DFT results

* Na$_3$NbO$_8$ (space group #121): PBEsol heat of formation -1.56 eV atom⁻¹
* ordered Mg$_{0.5}$Zn$_{0.5}$O (space group #156), +1.5% biaxial strain in the (0001) plane: PET-OMat-S (machine-learned potential) V/N 12.5 A^3/atom
* TaNbGe (space group #156): PBEsol near-Fermi-level density of states (DOS, window half-width ≈ 0.2 eV) 0.549 states/eV per atom, mean Fermi velocity ⟨v$_F$⟩ 4.151 10⁵ m/s
* Sr$_2$ZrTiO$_6$ (space group #225): LDA+U (remark: doubtful: it includes the strain energy of another functional's geometry) relative energy E$_{rel}$ (reference: P4/mmm structure) -14.61 meV/atom
* KNaVO$_3$ (space group #15): PBE+U V/N 14.6 A^3/atom
* Cu$_2$ScAlO$_4$ (space group #164): PBEsol m$_e$* 0.61 m0
* CoFe$_7$B$_4$ (space group #35): PET-OMat-S (machine-learned potential) bulk elastic modulus 235 GPa
* C15 HfCo$_2$: r²SCAN (remark: doubtful: the average over energy may be far from the value at the Fermi level itself, and can even change the other way) near-Fermi-level density of states (DOS, window half-width ≈ 0.2 eV) 0.478 states/eV per atom, spin polarisation of the electronic states near the Fermi level -0.42 %
* VPBr, sheet: PBEsol (remark: doubtful) vacuum work function 4.12 eV
* Sn2GeSi3N8 (space group Pm), +0.75% shear strain between [010] and [100]: PBE mean distance to the closest neighbouring atom 1.799 Å, shortest N nearest-neighbour distance 1.731 Å, distance from nitrogen to the furthest atom in its first coordination sphere 2.058 Å
* Sn$_2$GeSeTe$_2$ (space group #11): PBE heat of formation -0.25 eV atom⁻¹
* NaReS4 (space group I41/amd): SCAN directionally averaged hole effective mass (harmonic mean) 0.609 m0
* Ti$_2$W$_2$AlC$_3$ (space group #156), +0.5% biaxial strain in the (0001) plane: PBE near-Fermi-level density of states (DOS, window half-width ≈ 0.4 eV) 0.300 states/eV per atom, E$_{strain}$ 0.866 meV/atom, average in-plane normal stress (+ tensile, − compressive) 2.344 GPa
* Co$_2$PtSi$_6$ (space group #71): SevenNet-l3i5 (machine-learned potential) bulk elastic modulus 152 GPa
* TaWCo$_6$ (space group #187), no spin: PBEsol near-Fermi-level density of states (DOS, window half-width ≈ 0.2 eV) 0.967 states/eV per atom, energy difference ΔE relative to the calculation started from ferromagnetic (FM) order 0.00 meV per Co atom
* Fe2Ni (space group Fm-3m): RPBE near-Fermi-level density of states (DOS, window half-width ≈ 0.2 eV) 1.078 states/eV per atom, mean Fermi velocity ⟨v$_F$⟩ 2.678 10⁵ m/s, spin polarisation of the electronic states near the Fermi level -77.24 %, largest on-site spin moment 2.923 Bohr magnetons
* Sb$_2$S$_3$, isolated sheet: LDA VBM depth below vacuum 5.79 eV
* Si (space group #12): optB88-vdW computed direct gap E$_g$,dir 0.584 eV [experimental value: Si (Fd-3m): smallest direct gap = 3.5 eV (298 K, at zone centre)]
* wurtzite SiC, -0.5% uniaxial strain along [11-20]: PBE0@PBE computed direct gap E$_g$,dir 5.743 eV [experimental value: unstrained SiC (cubic, F-43m): smallest direct gap = 6.0 eV (300 K)]
* TaNi2 (space group I4/mmm), +0.75% biaxial strain in the (100) plane: PBE near-Fermi-level density of states (DOS, window half-width ≈ 0.2 eV) 0.462 states/eV per atom, mean Fermi velocity ⟨v$_F$⟩ 4.004 10⁵ m/s, E$_{strain}$ 0.987 meV/atom, average in-plane normal stress (+ tensile, − compressive) 1.645 GPa
* Zr$_2$N$_2$O (space group #139): LDA (remark: doubtful) m$_e$* 0.33 m0
* SrSnO$_2$ (space group #160): r²SCAN computed electronic band gap 2.20 eV
* SnSi2O6 (space group C2), on the lattice of GeSi2O6: PBE mean distance to the closest neighbouring atom 1.665 Å, avg. NN distance at the Sn site (4 neighbors) 1.946 Å
* ordered PbSe$_{0.5}$Te$_{0.5}$ (space group #99), -0.5% uniaxial strain along [001]: PBEsol V/N 31.1 A^3/atom
* GeSiO4 (space group Cmmm), +2% uniaxial strain along [010]: HSE06 computed electronic band gap 4.49 eV
* Hg4ZnSeTe4 (space group R3m): r²SCAN+D3(BJ) heat of formation -0.24 eV atom⁻¹
* SnCdO2 (space group Aem2): rev-vdW-DF2 V/N 15.6 A^3/atom
* ordered Zr$_{1.5}$Ti$_{0.5}$N (space group #6): PBEsol near-Fermi-level density of states (DOS, window half-width ≈ 0.4 eV) 0.540 states/eV per atom
* CsCl-type CoAl: r²SCAN V/N 11.2 A^3/atom
* Ag$_5$NBr$_2$ (space group #166): MACE-MPA-0 (machine-learned potential) V/N 21.8 A^3/atom
* PdCoGeSi (space group #31): PET-OMat-S (machine-learned potential) isotropic shear modulus μ (Hill approximation) 62.39 GPa, E$_{VRH}$ 164.6 GPa
* ordered W$_{0.875}$Mo$_{0.125}$ (space group #115): GFN1-xTB (tight binding) V/N 17.8 A^3/atom